Q: What does HSE06 hybrid DFT give for tetragonal ordered Cd₀.₅Zn₀.₅O (space group I4̄2d, No. 122)?
A: The calculated maximum gap around the Fermi energy is 1.452 eV and the calculated gap between the highest occupied and lowest unoccupied levels is 1.452 eV.